Computed values

## red copper oxide (space group Pn-3m, #224), +1.5% axial strain in the [001] direction
GGA-PBEsol results
mass density: 6.265 g/cm³
mean nearest-neighbour distance: 1.833 angstrom
shortest bond length from O to its first coordination sphere: 1.833 angstrom
longest center-to-vertex distance in the O coordination polyhedron: 1.833 angstrom
average lateral strain: -0.705 %
expt.: unstrained Cu2O (cuprite, Pn-3m): density = 6.15 g/cm³ (298 K, calculated from X-ray cell)

## Cs2Sb2Al2O7 (space group P-3m1, #164)
GGA-PBEsol results
mass density: 4.457 g/cm³
mean nearest-neighbour distance: 2.000 angstrom
cell parameter a: 5.724 angstrom
unit cell dimension c: 8.867 angstrom
average nearest-neighbor distance at the 9-coordinate Cs site: 3.186 angstrom

## Zr2RuB (space group P63/mmc)
GGA-PBEsol results
mass density: 7.657 g/cm³
mean nearest-neighbour distance: 2.474 angstrom
cell parameter a: 3.272 angstrom
unit cell dimension c: 13.77 angstrom
average nearest-neighbor distance at the 6-coordinate B site: 2.384 angstrom

## CdPbS2 (cadmium lead sulfide) (space group P-4m2, #115)
r²SCAN results
mass density: 5.263 g/cm³
mean nearest-neighbour distance: 2.639 angstrom
cell parameter a: 4.347 angstrom
unit cell dimension c: 6.407 angstrom
average nearest-neighbor distance at the 4-coordinate Pb site: 2.840 angstrom